DFT results

formula & symmetry & method & remark & threshold energy hν for an absorption coefficient of 1 per micron [eV] \\
\hline
KCuSe & P6₃/mmc & r2SCAN+rVV10 with independent particles and HSE06's gap, where absorption reaches 1 per μm & - & 1.43 \\
AgI₃ & C2 & r2SCAN+rVV10 with independent particles and HSE06's gap, where absorption reaches 1 per μm & by direct transitions alone, 0.06 eV above the indirect gap & 1.52 \\
AlTh2TaO8 & P2 & an independent-particle absorption spectrum (r2SCAN, shifted to HSE06's gap) & by direct transitions alone, 0.09 eV above the indirect gap & 5.65 \\
calcium azide & Fddd & r2SCAN+rVV10 with independent particles and HSE06's gap, where absorption reaches 1 per μm & 0.50 eV above the gap & 5.31 \\